Computed values

## trifluoroacetylacetone (enol) adsorbed on α-cristobalite SiO2(101) with 2.4 OSiMe3 and 2.4 OH per nm², coverage 0.61 per nm², reacted: C6H8O2F3 (with CH3 from the surface, on Si), 1 O-H bond opened and 1 O-H bond formed
RPBE-D3//r2SCAN+rVV10 results
remark: not checked against measurements; one of several forms of this termination; other products may be lower
reactive adsorption energy from the gas (negative if exothermic): -1.14 eV